First-principles data

DFT-r2SCAN run on C2GeTa4Zn (space group P-6m2) finished: E_form = -0.47 eV/atom